Simulation summary

RbClF₂ (space group No. 166), in the KClF₂ lattice by GGA-PBEsol (remark: without LO-TO splitting) -> top optical phonon 481 cm-1
BiAuOSe (space group No. 67) by r²SCAN (remark: without LO-TO splitting) -> top optical phonon 401 cm-1
Mo₂N (space group No. 166) by GGA-PBEsol (remark: without LO-TO splitting) -> top optical phonon 634 cm-1
La2Al2O2Se3S (space group Pmc21), on the lattice of La2Ga2O2Se3S by r²SCAN (remark: without LO-TO splitting) -> top optical phonon 788 cm-1
ZnBi2F8 (space group C2/m) by GGA-PBEsol (remark: without LO-TO splitting) -> top optical phonon 520 cm-1
SnZnO₃ (space group No. 12) by rVV10 (remark: without LO-TO splitting) -> top optical phonon 632 cm-1
RbBrF₂ (space group No. 194) by BEEF-vdW (remark: without LO-TO splitting) -> top optical phonon 467 cm-1
SnTiCu₂O₆ (space group No. 25) by HSE06+D3(BJ) (remark: not the ground state; without LO-TO splitting) -> top optical phonon 798 cm-1
CsSnGaF6 (space group P1), -1.2% uniaxial strain along [001] by PET-MAD-S 1.6+D3(BJ) (machine-learned potential) (remark: doubtful: this method may have relaxed the cell to another structure than the given one; without LO-TO splitting) -> top optical phonon 568 cm-1
Ag₂Au₃ (space group No. 12), at p = 4 GPa by EAM (force field) (remark: without LO-TO splitting) -> top optical phonon 164 cm-1
WSc₆O₁₂ (space group No. 148), +3.6% [11̄00]/[0001] shear strain by GGA-PBEsol (remark: without LO-TO splitting) -> top optical phonon 825 cm-1
Ga₄NPSbAs (space group No. 82) by GGA-PBEsol (remark: without LO-TO splitting) -> top optical phonon 529 cm-1
Al2Se3 (space group R-3) by r²SCAN (remark: without LO-TO splitting) -> top optical phonon 394 cm-1
rock-salt HfN (space group Fm-3m), +5.4% shear strain between [001] and [110] by HSE (remark: without LO-TO splitting) -> top optical phonon 515 cm-1
Sb₂AsS₂ (space group No. 12), at p = 1 GPa by r2SCAN+D3(BJ) (remark: without LO-TO splitting) -> top optical phonon 331 cm-1
MoTiW₂Se₈ (space group No. 25), +0.75% [010]/[100] shear strain by rVV10 (remark: without LO-TO splitting) -> top optical phonon 309 cm-1